interstitially incorporated N₂ molecule in amorphous gallium-zinc oxide (Ga:Zn molar ratio of 1:1), relative to N₂ in the gas phase, for E_F at the conduction band minimum | HISS (remark: a learned potential made the glass; not checked against measurements; without dispersion) | standard deviation over sites beside voids of the formation energy (charge 0) 0.30 eV